crystal & symmetry & system & method & remark & result \\
\hline
monoclinic AlCaF₂HNaO₅P & P2₁/m & - & DFT (r2SCAN) & - & magnetization M 0.00 Bohr magnetons per atom \\
orthorhombic Ag₅Ca₂Zn₅ & Cmmm & neutral vacant Zn site (Va_Zn), Zn-rich & r2SCAN+rVV10 & - & energy of formation 1.01 eV \\
MnSi15N32 & R-3 & - & DFT (r2SCAN) & - & ρ 4.34 g/cm³; formation energy with respect to competing phases 377 meV per atom; cohesive energy 5.31 eV per atom \\
monoclinic GeSnTe₂ & Pm & substitutional Li on the Sn site (Li_Sn) & the study of a defect (r2SCAN+rVV10, against HSE06's band edges) & - & E_form (mid-gap Fermi level, growth conditions favoring the defect) -0.51 eV; defect formation energy at mid-gap on the lowest-energy site under the most favorable growth conditions -0.51 eV \\
rhombohedral Er₈Eu₇Te₁₆Ti & R3̄m & - & r2SCAN+rVV10 & - & volume per atom 30.0 Å³ per atom \\
tetragonal GeSc₄Se₃ & I4/mmm & (100) facet & DFT (r2SCAN) & - & work function φ 3.23 eV \\
tetragonal Nb₄SiZn & P4/mcc & (101) facet & DFT (r2SCAN) & - & γ_surf 2.43 J/m2 \\
rhombohedral Fe₇Ta₆ & R3̄m & - & DFT (r2SCAN) & - & magnetization M 0.00 Bohr magnetons per atom \\
KLaPdO3 & C2/m & - & an optimally tuned hybrid with spin-orbit coupling & - & theoretical band gap 2.43 eV \\
Zr3SiO8 & I-42m & - & hybrid DFT (HSE06) & - & formation energy -3.39 eV per atom \\
orthorhombic BOs₂Zn₂ & Cmcm & - & DFT (r2SCAN) & - & formation energy 0.03 eV per atom \\
chalcopyrite MgSiP2 & I-42d & - & a search for surface states (r2SCAN+rVV10) & may differ on a face or cut of like energy & theoretical energy depth to which empty surface states extend into the bandgap 0.16 eV; theoretical extent of occupied surface states into the band gap 0.00 eV; theoretical combined extension of occupied and unoccupied surface states into the gap 0.16 eV \\